[HSE06] Mg₄PdBi [C2/c, no. 15], neutral Bi_Mg center (4-fold site), simulation box of 24 atoms: density of states within about 0.4 eV of the Fermi level = 0.282 states/eV per atom
[PET-OMAD-S (machine-learned potential)] VGa₂Al₈ [P1̄, no. 2]: volume = 15.7 Å³ per atom
[r²SCAN+D3(BJ)] Bi3TeS2 [P-3m1], neutral Bi vacancy (next to 6 S), 48-atom cell, from the pure elements (remark: doubtful): formation energy = 2.87 eV
[HSE06+D3] RhBr₃ [C2/m, no. 12]: volume = 26.8 Å³ per atom
[HSE12] Sc₂HfRu₃ [P4/mmm, no. 123], (1 0 1) surface plane, 6.0 Å thick: density of states within about 0.2 eV of the Fermi level = 0.196 states/eV per atom
[PET-OMAD-S (machine-learned potential)] MgBeSi₂As₄ [I4̄, no. 82], Sb_Si center (site 2 of 2), 1 out of 16: substitution energy = 0.83 eV
[HSE06] Rb₄SSe [P4/mmm, no. 123]: lattice constant a = 5.599 Å, lattice constant c = 7.934 Å
[r²SCAN+D3(BJ)] Sb4SSeTe4 [Cm], sheet, 2 layers: mean distance to the nearest neighbour = 2.873 Å, height between the outermost atoms = 17.39 Å, mean spacing of the layers = 10.08 Å
[r2SCAN] CoRhSb₄ [Pc, no. 7]: density of states within about 0.4 eV of the Fermi level = 0.193 states/eV per atom, energy of mixing from RhSb2 and CoSb2 in the P21/c structure = 10.96 meV/atom
[r2SCAN] CaCo2In9 [P6/mmm], Rh substituting for Co, 1 in 6: substitution energy = -1.50 eV
[LDA] BiTe₂Br₄ [P1̄, no. 2], Se_Te center (site 2 of 2), 1 out of 8 (remark: doubtful: it includes the strain energy of another functional's geometry): substitution energy = -0.14 eV
[GW (G0W0 from HSE06)] PbZnSe2 [P63mc], sheet, 1 layer: computed smallest direct gap = 1.605 eV
[r2SCAN] Ba₂NiP [R3m, no. 160], (112̄0) surface plane, 8.2 Å thick: computed band gap = 0.00 eV
[r2SCAN] In₇P₂As₄Sb [R3m, no. 160], neutral V_P center (site 1 of 2), simulation box of 42 atoms: mean outward shift of the defect site's first shell of neighbours = -0.272 Å, largest shift of a host atom = 0.725 Å
[optB86b-vdW] Zr5Zn [P4/mmm] (remark: doubtful: it includes the strain energy of another functional's geometry): formation energy = -0.07 eV per atom
[r2SCAN] Ni₅SnGe [P4/mmm, no. 123], Si_Ge center, 1 out of 4: substitution energy = -0.76 eV